Compound & Symmetry & Case & Theory & Surface energy [J/m²] \\
\hline
hexagonal MoHfP & P$\bar{6}$2m, no. 189 & (10$\bar{1}$0)-oriented surface, slab thickness = 5.9 Å & DFT-PBEsol & 2.5 \\